Simulation summary

When As₂Ni₂Zr (I4/mmm) is calculated with HSE06 hybrid DFT, the formation enthalpy is -0.6 eV/atom.

When Hf₅InPt₄ (C2/m) is calculated with MACE-MPA-0 (machine-learned potential), the formation enthalpy is -0.8 eV/atom.

We ran r2SCAN+D3(BJ) on CCuNO (P2₁/m) and found that its formation enthalpy is -0.3 eV/atom.

When AlBaGa₂Zn (I4̄m2) is calculated with MS-PBEl, the formation enthalpy is -0.4 eV/atom.

When GaS₄Zr₂ (P2/m) is calculated with DFT (PBEsol), the formation enthalpy is -1.3 eV/atom.

When SiSrZn (P6₃/mmc) is calculated with PET-OMat-S (machine-learned potential), the formation enthalpy is -0.4 eV/atom.

We ran optB88-vdW on ordered Zn₀.₂₅Cd₀.₂₅Hg₀.₅S (I4̄) and found that its formation enthalpy is -0.5 eV/atom.

When Mo2IrNiCu2Al2 (P-4m2) is calculated with r2SCAN+rVV10 (remark: doubtful: it includes the strain energy of another functional's geometry), the formation enthalpy is -0.1 eV/atom.